| Compound | Space group | Functional | Remark | Energy relative to the C2/m ordering with 42% unlike pairs [meV per atom] |
|---|---|---|---|---|
| Pb₃SnS₄ | C2/c, #15 | HSE06 | - | -0.053 |
| Ni₂Se₃S | Cm, #8 | MACE-MPA-0 (machine-learned potential) | doubtful: it includes the strain energy of another functional's geometry | 1.401 |
| In₃AlSb₄ | P2/m, #10 | r²SCAN | doubtful: it includes the strain energy of another functional's geometry | 2.193 |